Formula; Symmetry; System; Method; Result
ordered W0.5Mo0.5Te2; Cmm2; two-dimensional crystal, 2L; r2SCAN+rVV10; "mean NN distance 2.720 Å; thickness excluding van der Waals radii 10.87 Å; average spacing between adjacent layers 7.278 Å"
magnesium germanium nitride; I-42d; (110) face, film thickness 8.3 Å; HSE06 hybrid DFT; "mean NN distance 1.869 Å; slab thickness d between the centres of the outermost atoms 6.925 Å; separation of the closest pair of atoms 1.730 Å"
BiSbSe2Te; R3m; two-dimensional crystal, 2L; r2SCAN+D3(BJ); "mean NN distance 2.898 Å; thickness excluding van der Waals radii 17.11 Å; average spacing between adjacent layers 9.913 Å"
ZnPt5Mn2; Pbam; (100) face, film thickness 13.6 Å; r2SCAN meta-GGA; "mean NN distance 2.633 Å; slab thickness d between the centres of the outermost atoms 13.07 Å; separation of the closest pair of atoms 2.539 Å"
Ga5InTe4S2; Cm; two-dimensional crystal, 3L; r2SCAN+D3(BJ); "mean NN distance 2.484 Å; thickness excluding van der Waals radii 20.87 Å; average spacing between adjacent layers 7.583 Å"
Zr4ZnIn; C2/m; (110) surface, 3.6 Å film; r2SCAN meta-GGA; "mean NN distance 2.896 Å; slab thickness d between the centres of the outermost atoms 2.216 Å; separation of the closest pair of atoms 2.793 Å"
Ti4NbGe3; I4/mcm; (101) surface, 6.8 Å film; r2SCAN meta-GGA; "mean NN distance 2.616 Å; slab thickness d between the centres of the outermost atoms 5.629 Å; separation of the closest pair of atoms 2.591 Å"
La6In2Sb; P-62m; (10-10) surface, 22.6 Å film; r2SCAN meta-GGA; "mean NN distance 3.283 Å; slab thickness d between the centres of the outermost atoms 20.70 Å; separation of the closest pair of atoms 3.192 Å"